First-principles data

atomic H adsorbed on Ru(10-15) precovered with 1.2 cymene per nm², 1.69 nm² cell, cymene: p-cymene; rev-vdW-DF2; net Bader charge on the adsorbate: -0.29 e; work function change on adsorption: -0.06 eV; highest harmonic wavenumber of the adsorbate: 1130 cm-1
SiH3CH3 adsorbed on (112)-oriented, Si-terminated tetragonal WSi2 after prior adsorption of 18.5 W atoms/nm², supercell area of 1.24 nm²; rev-vdW-DF2 (remark: an adsorbed state may be short-lived; it may split as it lands; the layer is metastable); net Bader charge on the adsorbate: -0.55 e; work function change on adsorption: -0.03 eV; highest harmonic wavenumber of the adsorbate: 3025 cm-1
atomic C adsorbed on Mo(110) precovered with 6.2 I per nm², 1.12 nm² cell; rev-vdW-DF2; net Bader charge on the adsorbate: -1.31 e; work function change on adsorption: -0.01 eV; highest harmonic wavenumber of the adsorbate: 788 cm-1
Ru(EtCp)2 adsorbed on Al-terminated RuAl(100) precovered with 1.9 CH3CH(CH2)CH3 per nm², 1.61 nm² cell; rev-vdW-DF2; net Bader charge on the adsorbate: -0.11 e; work function change on adsorption: -0.36 eV; highest harmonic wavenumber of the adsorbate: 3146 cm-1
SiHCl2 adsorbed on Si-terminated Mo3Si(110) precovered with 8.9 Si per nm², 1.35 nm² cell; rev-vdW-DF2; net Bader charge on the adsorbate: -0.05 e; work function change on adsorption: 0.10 eV; highest harmonic wavenumber of the adsorbate: 2148 cm-1